First-principles data

CsCl-type GdAg (Pm-3m) was studied in DFT (PBEsol), where its resistivity at 300 K (a) equals 20 μΩ cm, its resistivity at 300 K (b) equals 25 μΩ cm and its resistivity at 300 K (c) equals 25 μΩ cm.